{"formula": "Ir5Al6", "sg": "C2/m", "case": "Zn substituting for Al (12-fold site), 1 in 18", "xc": "hybrid DFT (HSE06)", "density of states within about 0.4 eV of the Fermi energy [states/eV per atom]": 0.188}
{"formula": "TaCo₂", "sg": "Fd3̄m", "case": "substitutional sodium impurity at the cobalt site, on 1 of 16 sublattice sites", "xc": "SOGGA", "density of states within about 0.4 eV of the Fermi energy [states/eV per atom]": 1.347, "total spin moment ms of the cell [Bohr magnetons]": 0.005, "highest spin magnetic moment among all atomic sites [Bohr magnetons]": 0.001}
{"formula": "TiCu2", "sg": "Cmcm", "case": "(100) surface, 3.9 Å film", "xc": "DFT (PBEsol)", "density of states within about 0.4 eV of the Fermi energy [states/eV per atom]": 1.091}
{"formula": "Ca₃LaNi₈", "sg": "R3m", "xc": "r2SCAN-L", "density of states within about 0.4 eV of the Fermi energy [states/eV per atom]": 0.772}
{"formula": "BaBiO₃", "sg": "P1̄", "case": "substitutional selenium impurity at the bismuth site (site 2 of 2), on 1 of 6 sublattice sites", "xc": "hybrid DFT (HSE06)", "remark": "doubtful: the cell isn't fully relaxed", "density of states within about 0.4 eV of the Fermi energy [states/eV per atom]": 0.059}
{"formula": "Ca₂Pt₃NiSi₄", "sg": "P4̄m2", "case": "neutral nickel-on-silicon antisite (site 1 of 3), supercell of 30 atoms", "xc": "DFT (PBEsol)", "density of states within about 0.4 eV of the Fermi energy [states/eV per atom]": 0.553}
{"formula": "YNbSn", "sg": "P4/nmm", "case": "neutral tin vacancy, supercell of 24 atoms", "xc": "hybrid DFT (HSE06)", "density of states within about 0.4 eV of the Fermi energy [states/eV per atom]": 0.753}
{"formula": "Hf₂CSi", "sg": "P6₃/mmc", "xc": "HSEsol", "density of states within about 0.4 eV of the Fermi energy [states/eV per atom]": 0.292}
{"formula": "Ru₃PtNi₃Ge₄", "sg": "P3m1", "case": "neutral germanium vacancy (8-fold site), supercell of 33 atoms", "xc": "HISS", "density of states within about 0.4 eV of the Fermi energy [states/eV per atom]": 0.447}
{"formula": "Co₄Pd₃", "sg": "P3m1", "xc": "hybrid DFT (HSE06)", "density of states within about 0.4 eV of the Fermi energy [states/eV per atom]": 0.438, "spin polarisation in the vicinity of the Fermi level [%]": -48.66, "highest spin magnetic moment among all atomic sites [Bohr magnetons]": 2.286}
{"formula": "Pt₇Ag₅", "sg": "Pmm2", "xc": "r2SCAN+SOC", "density of states within about 0.4 eV of the Fermi energy [states/eV per atom]": 0.680}
{"formula": "YbNi₂Sn", "sg": "Pm3̄m", "xc": "hybrid DFT (HSE06)", "density of states within about 0.4 eV of the Fermi energy [states/eV per atom]": 0.533}
{"formula": "CoPd2Ge5Sb3", "sg": "P1", "xc": "DFT (PBEsol)", "density of states within about 0.4 eV of the Fermi energy [states/eV per atom]": 0.396}
{"formula": "Hf₃SiC", "sg": "Cmcm", "case": "neutral silicon vacancy, supercell of 30 atoms", "xc": "hybrid DFT (HSE06)", "density of states within about 0.4 eV of the Fermi energy [states/eV per atom]": 0.430}
{"formula": "Hf₅In₃", "sg": "Cmmm", "case": "neutral hafnium vacancy (site 2 of 3), supercell of 32 atoms", "xc": "HISS", "density of states within about 0.4 eV of the Fermi energy [states/eV per atom]": 0.614}
{"formula": "Ca₃Ta₃WN₈", "sg": "R3̄m", "case": "substitutional carbon impurity at the nitrogen site (6-fold site), on 1 of 16 sublattice sites", "xc": "BEEF-vdW", "density of states within about 0.4 eV of the Fermi energy [states/eV per atom]": 0.362}